Simulation summary

According to transition-state theory on PBEsol, an adsorbed Zr monomer at a type-B step (triangular microfacet) on Ti(0001) (remark: the same calculation in r2SCAN+rVV10 missed its lab check on barriers; the prefactor is assumed, and may be tenfold off) has a rate per path of descending the step by exchange (25 °C) of 1.3e+06 s⁻¹, a rate per path of descending the step by exchange (100 °C) of 2e+07 s⁻¹, a rate per path of descending the step by exchange (250 °C) of 4.5e+08 s⁻¹ and a rate per path of descending the step by exchange (400 °C) of 2.5e+09 s⁻¹. At the transition-state theory on r2SCAN+rVV10 level, a single Sb adatom at a close-packed step on the Ag(100) surface (remark: this method missed its lab check on barriers; the prefactor is assumed, and may be tenfold off) shows a rate per path of descending the step by exchange (25 °C) of 1300 s⁻¹, a rate per path of descending the step by exchange (100 °C) of 96000 s⁻¹, a rate per path of descending the step by exchange (250 °C) of 1.2e+07 s⁻¹ and a rate per path of descending the step by exchange (400 °C) of 1.9e+08 s⁻¹. According to transition-state theory on RPBE with r2SCAN+rVV10's prefactor, an isolated Ru adatom at the A step of stepped Re(0001) (square microfacet) (remark: the same calculation in r2SCAN+rVV10 missed its lab check on barriers; the prefactor is assumed, and may be tenfold off) has a rate per path of descending the step by exchange (25 °C) of 0.0080 s⁻¹, a rate per path of descending the step by exchange (100 °C) of 7.3 s⁻¹, a rate per path of descending the step by exchange (250 °C) of 17000 s⁻¹ and a rate per path of descending the step by exchange (400 °C) of 1.3e+06 s⁻¹. At the transition-state theory on PBEsol level, an adsorbed Ru monomer at a type-B step (triangular microfacet) on Hf(0001) (remark: the same calculation in r2SCAN+rVV10 missed its lab check on barriers; the adatom is metastable, as it's lower once it enters or rearranges the surface; the prefactor is assumed, and may be tenfold off) shows a rate per path of descending the step by exchange (25 °C) of 1.7e+07 s⁻¹, a rate per path of descending the step by exchange (100 °C) of 2e+08 s⁻¹, a rate per path of descending the step by exchange (250 °C) of 3.2e+09 s⁻¹ and a rate per path of descending the step by exchange (400 °C) of 1.5e+10 s⁻¹. At the transition-state theory on PBEsol with r2SCAN+rVV10's prefactor level, an isolated Fe adatom at the A step of stepped Au(111) (square microfacet) (remark: the same calculation in r2SCAN+rVV10 missed its lab check on barriers; the adatom is metastable, as it's lower once it enters or rearranges the surface; the prefactor is assumed, and may be tenfold off; only a scale, as the barrier is under 3 kT) shows a rate per path of descending the step by exchange (25 °C) of 4.4e+11 s⁻¹, a rate per path of descending the step by exchange (100 °C) of 5.9e+11 s⁻¹, a rate per path of descending the step by exchange (250 °C) of 8.5e+11 s⁻¹ and a rate per path of descending the step by exchange (400 °C) of 1e+12 s⁻¹.